## amorphous In-Ga-Zn oxide (In:Ga:Zn = 2:2:1), Zn atom (bonded to 4 O at 1.89 to 1.98 Å), defect-free, quenched sample 1
r2SCAN with semicore states results
remark: such values missed their lab check; a learned potential made the glass
⁶⁷Zn quadrupole coupling constant (C_Q): 10.4 MHz

## CCCC* → 2 C2* on Mo(321)
r2SCAN+rVV10//rev-vdW-DF2 results
remark: the same calculation in rev-vdW-DF2 missed its lab check
transition-state energy relative to the adsorbed reactant: 0.21 eV